Simulation summary

Compound  Case  Functional  Remark  Isotropic Al-27 hyperfine coupling of the atom with the most spin (charge state +1) [MHz]
near-interface oxygen vacancy in a-Al2O3/a-SiO2  distance to interface 1 = 2.1 Å, in a-Al2O3, Al coordination number 3  hybrid DFT (HSE06)  one site in one model; this method missed its lab check  713.1